Computed values

TaWN₂ (space group Imm2, no. 44)
functional: r²SCAN
volume per atom: 10.5 Å³ per atom

Nb₂TaCN₂ (space group P3m1, no. 156)
functional: GGA-PBEsol
frequency of the lowest Γ-point optical mode (negative values denote imaginary frequencies): 135.8 cm⁻¹
phonon-limited basal-plane resistivity at 300 K: 14.15 μΩ cm
phonon-limited resistivity along the c axis at 300 K: 61.89 μΩ cm
λ: 0.268
electron mean free path λ (300 K): 7.912 nm